DFT results

Formula & Case & Functional & Remark & Result \\
\hline
amorphous indium-gallium oxide (2:1 In:Ga) & O atom (neighbours Ga at 1.91 Å (which has 6 O), Ga at 1.93 Å (5 O), In at 2.16 Å (5 O)), defect-free, quenched sample 2, 1 eV broadening, energy scale calibrated to ZnO's measured peak & r2SCAN with half a core hole & such values missed their lab check; a learned potential made the glass & photon energy at which the O K-edge absorption cross section first reaches 0.25 Mb 531.92 eV; O K-edge absorption centroid position in the 528–548 eV window 539.31 eV; X-ray absorption peak energy Ep (O K edge, 1st of 2 peaks) 534.0 eV; position of the 2nd of 2 oxygen K-edge absorption peaks 539.8 eV \\
bare AlN(10-10) & ordered monolayer of the carboxylic acid C19H38O2 (R-COOH → RCOO* + H*, R = octadecyl, H* on a surface anion), 2.59 molecules per nm², 2 per cell & BEEF-vdW on rev-vdW-DF2 geometries & not checked against measurements & per-molecule reaction energy ΔEr (from the uncoated surface and gaseous reactant, ΔEr < 0 favorable) -5.50 eV \\